Calculated properties

* Cr4GeS8 (F-43m), (100) surface, ending in 2 S over 2 S and 2 Cr, from the bulk band edges: r2SCAN valence band maximum below the vacuum level 5.76 eV
* CaAg2ZrF8(112) slab (No. 82), top layer F, then F and F, from the bulk band edges: HSE06 valence band maximum below the vacuum level 7.55 eV
* TlZnPO4 (P21), (101) surface, ending in O over Tl2O, from the bulk band edges: HSE06 valence band maximum below the vacuum level 6.98 eV
* stannite Cu2HgGeS4 (I-42m), (101) surface, ending in half a plane of Hg over S, from the bulk band edges: r2SCAN valence band maximum below the vacuum level 4.99 eV
* C8H6Br2Cl2CuN4(100) slab (No. 14), top layer Br, then Cl, from the bulk band edges: HSE06 valence band maximum below the vacuum level 7.13 eV
* NaNd2OsO6 (P21/c), (010) surface, ending in O over O and Nd, from the bulk band edges: r2SCAN (remark: 4f levels left out) valence band maximum below the vacuum level 4.97 eV
* 51R-carborundum(01-12) slab (No. 160), top layer a half-occupied layer of Si2C2, then SiC (out of Si3C3), Si4C4 (out of Si5C5), Si3C2 (out of Si3C3) and Si2C2, from the bulk band edges: r2SCAN valence band maximum below the vacuum level 5.88 eV [experiment: SiC (phase not stated): ionisation energy 6.46 eV (p-type; sum of electron affinity and band gap)]
* BaO (baria) (No. 194), (11-20) surface plane, top layer BaO, then BaO, from the bulk band edges: HSE06 valence band maximum below the vacuum level 3.41 eV [experiment: BaO (Fm-3m): ionisation energy 5 eV (photoemission threshold)]